MoPt2-type Pt2V(001) slab, 12.6 Å film by r2SCAN+rVV10 (remark: doubtful: it includes the strain energy of another functional's geometry) => γ_surf 2.80 J/m2
MnCdTe2(11-20) slab [P-3m1, #164], 4.1 Å film by PBEsol => γ_surf 0.16 J/m2
ordered AlP0.6As0.4(11-20) slab [R3m, #160], 7.9 Å film by SevenNet-0+D3(BJ) (machine-learned potential) => γ_surf 0.98 J/m2
nickeline (NiAs) [P63/mmc], (10-10) surface, 9.5 Å film by PET-OMAD-S (machine-learned potential) => γ_surf 0.92 J/m2
delafossite CoPtO2(11-20) slab, 7.0 Å film by r2SCAN (remark: doubtful: it includes the strain energy of another functional's geometry) => γ_surf 1.98 J/m2
PdSeS [P21/c], (010) surface, 8.6 Å film by PET-OMAD-S (machine-learned potential) => γ_surf 0.62 J/m2
ZrTiSi4 [F222], (110) surface, 6.4 Å film by PBEsol => γ_surf 2.25 J/m2
WNbO4(100) slab [I-4m2, #119], 6.0 Å film by PET-OMAD-S (machine-learned potential) => γ_surf 1.43 J/m2